First-principles data

Formula, Case, Functional, Remark, Equilibrium charge state for E_F = E_VBM of a-InGaZn₄O₇ [e], Defect charge state with the Fermi level at the conduction band edge of amorphous InGaZn₄O₇ [e]
interstitial Ag near the interface of amorphous Al2O3 on amorphous InGaZn4O7, "0.1 Å into the amorphous InGaZn4O7 from interface 1, bonded to 4 O at charge +3, bonded to 4 O + 1 Zn at charge +1", hybrid DFT (HSE06), one site in one model; shallow levels aren't counted; includes a wider rearrangement of the stack; the defect moves or rebonds away from this site; its depth differs with its charge, 3, 1